Simulation summary

1. tetragonal Al$_2$Cu (I4/mcm), I interstitial migration, along the migration path, I displaces a host Al atom and occupies its site: PBEsol on rescaled r2SCAN geometries (remark: not checked against measurements; the small cell strains the interstitial, raising its energy; the small cell strains the saddle, raising its energy; the whole cell distorts at a saddle, so it may depend much on the cell's size) migration energy for three-dimensional diffusion excluding zero-point energy 1.42 eV, 3D diffusion barrier with r2SCAN zero-point correction 1.42 eV
2. cubic AlOs (Pm$\bar{3}$m), H interstitial migration: r2SCAN meta-GGA (remark: not checked against measurements) migration energy for three-dimensional diffusion excluding zero-point energy 0.24 eV, ZPE-corrected migration barrier for 3D diffusion 0.19 eV
3. cubic Rh (Fm$\bar{3}$m), Ar interstitial migration: PBEsol on rescaled r2SCAN geometries (remark: not checked against measurements; the small cell strains the interstitial, raising its energy; the small cell strains the saddle, raising its energy) migration energy for three-dimensional diffusion excluding zero-point energy 0.70 eV, 3D diffusion barrier with r2SCAN zero-point correction 0.68 eV
4. cubic TiN (Fm$\bar{3}$m), Cl interstitial migration, in its equilibrium configuration Cl kicks out a host N atom and occupies its site: PBEsol on rescaled r2SCAN geometries (remark: not checked against measurements; the small cell strains the interstitial, raising its energy; the small cell strains the saddle, raising its energy) migration energy for three-dimensional diffusion excluding zero-point energy 2.85 eV, 3D diffusion barrier with r2SCAN zero-point correction 2.85 eV
5. hexagonal AlTi$_2$C (P6$_3$/mmc), O interstitial migration: PBEsol on rescaled r2SCAN geometries (remark: not checked against measurements; reaching this path from the most stable site may cost more) migration energy for three-dimensional diffusion excluding zero-point energy 4.43 eV, 3D diffusion barrier with r2SCAN zero-point correction 4.44 eV
6. cubic ZrN (Fm$\bar{3}$m), H interstitial migration: RPBE on rescaled r2SCAN geometries (remark: not checked against measurements) migration energy for three-dimensional diffusion excluding zero-point energy 1.17 eV, 3D diffusion barrier with r2SCAN zero-point correction 1.19 eV
7. TiB2 (P6/mmm), O migration by the interstitial mechanism: RPBE on rescaled r2SCAN geometries (remark: not checked against measurements) migration energy for three-dimensional diffusion excluding zero-point energy 1.00 eV, 3D diffusion barrier with r2SCAN zero-point correction 0.97 eV
8. hexagonal MoC (P$\bar{6}$m2), H interstitial migration: PBEsol on rescaled r2SCAN geometries (remark: not checked against measurements; one hop wasn't confirmed by a DFT saddle, so a barrier may be higher) migration energy for three-dimensional diffusion excluding zero-point energy 1.18 eV, 3D diffusion barrier with r2SCAN zero-point correction 1.20 eV
9. tetragonal AlTi (P4/mmm), S interstitial migration: RPBE on rescaled r2SCAN geometries (remark: not checked against measurements; run without spin, though r2SCAN would give the crystal moments) migration energy for three-dimensional diffusion excluding zero-point energy 1.81 eV, 3D diffusion barrier with r2SCAN zero-point correction 1.78 eV
10. hexagonal MoP (P$\bar{6}$m2), H interstitial migration: r2SCAN meta-GGA (remark: not checked against measurements) migration energy for three-dimensional diffusion excluding zero-point energy 1.73 eV, ZPE-corrected migration barrier for 3D diffusion 1.74 eV
11. cubic Mo (Im$\bar{3}$m), O interstitial migration: RPBE on rescaled r2SCAN geometries (remark: the same calculation in r2SCAN missed its lab check on diffusivities; in at least one functional the barrier is too small to resolve) migration energy for three-dimensional diffusion excluding zero-point energy -0.05 eV, 3D diffusion barrier with r2SCAN zero-point correction -0.02 eV
12. cubic AlRu (Pm$\bar{3}$m), Ar interstitial migration: r2SCAN meta-GGA (remark: not checked against measurements; the small cell strains the interstitial, raising its energy; the small cell strains the saddle, raising its energy; the barrier differs much at the rougher settings that chose the path) migration energy for three-dimensional diffusion excluding zero-point energy 0.10 eV, ZPE-corrected migration barrier for 3D diffusion 0.09 eV
13. orthorhombic NiSi (Pnma), S interstitial migration, in its equilibrium configuration S kicks out a host Ni atom and occupies its site: r2SCAN+rVV10 on rescaled r2SCAN geometries (remark: not checked against measurements; the small cell strains the saddle, raising its energy; an unconverged hop may be higher; a lower path may have been missed) migration energy for three-dimensional diffusion excluding zero-point energy 1.60 eV, 3D diffusion barrier with r2SCAN zero-point correction 1.59 eV
14. Mo3Al (Pm-3n), H migration by the interstitial mechanism: PBEsol on rescaled r2SCAN geometries (remark: not checked against measurements) migration energy for three-dimensional diffusion excluding zero-point energy 0.35 eV, 3D diffusion barrier with r2SCAN zero-point correction 0.34 eV
15. TiAlN2 (I41/amd), F migration by the interstitial mechanism, at rest F takes a site of N and pushes that atom out: r2SCAN+rVV10 on rescaled r2SCAN geometries (remark: not checked against measurements; reaching this path from the most stable site may cost more) migration energy for three-dimensional diffusion excluding zero-point energy 0.91 eV, 3D diffusion barrier with r2SCAN zero-point correction 0.93 eV
16. IrSi (Pnma), N migration by the interstitial mechanism: r2SCAN+rVV10 on rescaled r2SCAN geometries (remark: not checked against measurements; reaching this path from the most stable site may cost more) migration energy for three-dimensional diffusion excluding zero-point energy 1.60 eV, 3D diffusion barrier with r2SCAN zero-point correction 1.56 eV
17. hexagonal Ti (P6$_3$/mmc), F interstitial migration: r2SCAN+rVV10 on rescaled r2SCAN geometries (remark: not checked against measurements) migration energy for three-dimensional diffusion excluding zero-point energy 1.57 eV, 3D diffusion barrier with r2SCAN zero-point correction 1.56 eV
18. trigonal Al$_3$Ni$_2$ (P$\bar{3}$m1), H interstitial migration: r2SCAN meta-GGA (remark: not checked against measurements) migration energy for three-dimensional diffusion excluding zero-point energy 0.66 eV, ZPE-corrected migration barrier for 3D diffusion 0.63 eV
19. cubic Nb (Im$\bar{3}$m), C interstitial migration: r2SCAN meta-GGA (remark: this method missed its lab check on diffusivities) migration energy for three-dimensional diffusion excluding zero-point energy 1.38 eV, ZPE-corrected migration barrier for 3D diffusion 1.34 eV
20. Co (P63/mmc), O migration by the interstitial mechanism, ferromagnetic: RPBE (remark: this method missed its lab check on diffusivities) migration energy for three-dimensional diffusion excluding zero-point energy 0.86 eV, ZPE-corrected migration barrier for 3D diffusion 0.85 eV
21. cubic Ir (Fm$\bar{3}$m), F interstitial migration: PBEsol on rescaled r2SCAN geometries (remark: not checked against measurements) migration energy for three-dimensional diffusion excluding zero-point energy 1.27 eV, 3D diffusion barrier with r2SCAN zero-point correction 1.24 eV
22. Ru (P63/mmc), Br migration by the interstitial mechanism: PBEsol on rescaled r2SCAN geometries (remark: not checked against measurements; the small cell strains the interstitial, raising its energy; the small cell strains the saddle, raising its energy) migration energy for three-dimensional diffusion excluding zero-point energy 0.97 eV, 3D diffusion barrier with r2SCAN zero-point correction 0.94 eV
23. cubic NbC (Fm$\bar{3}$m), H interstitial migration: PBEsol on rescaled r2SCAN geometries (remark: not checked against measurements; the barrier differs much at the rougher settings that chose the path) migration energy for three-dimensional diffusion excluding zero-point energy 0.32 eV, 3D diffusion barrier with r2SCAN zero-point correction 0.19 eV
24. Zr (P63/mmc), H migration by the interstitial mechanism: r2SCAN+rVV10 on rescaled r2SCAN geometries (remark: the same calculation in r2SCAN missed its lab check on activation energies) migration energy for three-dimensional diffusion excluding zero-point energy 0.48 eV, 3D diffusion barrier with r2SCAN zero-point correction 0.47 eV
25. cubic Al$_2$Au (Fm$\bar{3}$m), N interstitial migration: r2SCAN+rVV10 on rescaled r2SCAN geometries (remark: not checked against measurements) migration energy for three-dimensional diffusion excluding zero-point energy 0.41 eV, 3D diffusion barrier with r2SCAN zero-point correction 0.39 eV
26. NiAl (Pm-3m), Br migration by the interstitial mechanism: r2SCAN meta-GGA (remark: not checked against measurements; the small cell strains the interstitial, raising its energy; the small cell strains the saddle, raising its energy) migration energy for three-dimensional diffusion excluding zero-point energy 0.37 eV, ZPE-corrected migration barrier for 3D diffusion 0.36 eV
27. cubic Ni$_3$Si (Pm$\bar{3}$m), H interstitial migration: r2SCAN meta-GGA (remark: not checked against measurements) migration energy for three-dimensional diffusion excluding zero-point energy 1.37 eV, ZPE-corrected migration barrier for 3D diffusion 1.37 eV
28. CoAl (Pm-3m), F migration by the interstitial mechanism: r2SCAN+rVV10 on rescaled r2SCAN geometries (remark: not checked against measurements; run without spin, though r2SCAN would give the crystal moments) migration energy for three-dimensional diffusion excluding zero-point energy 0.23 eV, 3D diffusion barrier with r2SCAN zero-point correction 0.21 eV
29. cubic Al$_2$Pt (Fm$\bar{3}$m), Cl interstitial migration: r2SCAN meta-GGA (remark: not checked against measurements; a lower, broken-up form of the interstitial isn't counted; an unconverged hop may be higher; the barrier differs much at the rougher settings that chose the path) migration energy for three-dimensional diffusion excluding zero-point energy 0.32 eV, ZPE-corrected migration barrier for 3D diffusion 0.32 eV
30. cubic Fe (Im$\bar{3}$m), H interstitial migration, ferromagnetic state: RPBE (remark: this method missed its lab check on activation energies) migration energy for three-dimensional diffusion excluding zero-point energy 0.09 eV, ZPE-corrected migration barrier for 3D diffusion 0.04 eV
31. tetragonal Ti$_2$N (P4$_2$/mnm), O interstitial migration: PBEsol on rescaled r2SCAN geometries (remark: not checked against measurements) migration energy for three-dimensional diffusion excluding zero-point energy 3.06 eV, 3D diffusion barrier with r2SCAN zero-point correction 3.04 eV
32. orthorhombic TiSi (Pnma), C interstitial migration: RPBE on rescaled r2SCAN geometries (remark: not checked against measurements; reaching this path from the most stable site may cost more) migration energy for three-dimensional diffusion excluding zero-point energy 1.67 eV, 3D diffusion barrier with r2SCAN zero-point correction 1.65 eV